DFT results

DFT-HSE06 run on Si self-diffusion along the Σ3 (111)[1-10] symmetric tilt grain boundary in diamond-cubic Si, with charge 0 (remark: not checked against measurements; a filled level lies in the conduction band, so the defect's own charge may not be the cell's) finished: energy barrier for migration of silicon self-interstitials parallel to [1-10] = 0.53 eV, energy barrier for migration of silicon self-interstitials parallel to [11-2] = 0.53 eV